ordered Hf2In0.5Ga0.5 (space group C2/m, no. 12) | DFT (PBEsol) (remark: without LO-TO splitting) | highest zone-center phonon: 191 cm⁻¹
Y2InBiO7 (space group Ama2, no. 40) | DFT (PBEsol) (remark: without LO-TO splitting) | highest zone-center phonon: 692 cm⁻¹
Pt2NiAl3 (space group R3m), +1% biaxial strain in the (11-20) plane, other dimensions held | r2SCAN meta-GGA (remark: without LO-TO splitting) | highest zone-center phonon: 312 cm⁻¹
Pb2CaMoO6 (space group C2/m, no. 12), in the Ba2CaMoO6 lattice | SevenNet-0+D3(BJ) (machine-learned potential) (remark: without LO-TO splitting) | highest zone-center phonon: 688 cm⁻¹
IST (space group Immm, no. 71), external pressure of 1.5 GPa | PET-OMat-S (machine-learned potential) (remark: without LO-TO splitting) | highest zone-center phonon: 117 cm⁻¹
C3IN (space group P2_1/m, no. 11), external pressure of 6 GPa | DFT-LDA (remark: without LO-TO splitting) | highest zone-center phonon: 2285 cm⁻¹
Ca2Ag3 (space group Immm, no. 71) | DFT (PBEsol) (remark: without LO-TO splitting) | highest zone-center phonon: 198 cm⁻¹
ordered Sc0.5Al0.5N (space group P4/nmm, no. 129) | r2SCAN meta-GGA (remark: without LO-TO splitting) | highest zone-center phonon: 805 cm⁻¹
double perovskite Sr2AlTaO6 (space group Fm-3m) | DFT (PBEsol) (remark: without LO-TO splitting) | highest zone-center phonon: 858 cm⁻¹
MgCuO2 (space group Cmme, no. 67) | HSE06 hybrid DFT (remark: without LO-TO splitting) | highest zone-center phonon: 554 cm⁻¹
CuGaSn (space group F-43m) | r2SCAN meta-GGA (remark: without LO-TO splitting) | highest zone-center phonon: 169 cm⁻¹
Mg2ZnO3 (space group I4/mmm, no. 139), +1.2% uniaxial deformation along [110] | DFT (PBEsol) (remark: without LO-TO splitting) | highest zone-center phonon: 559 cm⁻¹
MgPb2S2Se (space group I4/mmm, no. 139) | DFT (PBEsol) (remark: without LO-TO splitting) | highest zone-center phonon: 265 cm⁻¹
PdAuAgIn (space group Pmmm) | PET-OMat-S (machine-learned potential) (remark: without LO-TO splitting) | highest zone-center phonon: 155 cm⁻¹
tetraarsenic triselenide (space group R-3m, no. 166), external pressure of 3 GPa | rev-vdW-DF2 (remark: without LO-TO splitting) | highest zone-center phonon: 262 cm⁻¹
CsAuS2 (space group P4/mbm, no. 127) | r2SCAN meta-GGA (remark: without LO-TO splitting) | highest zone-center phonon: 331 cm⁻¹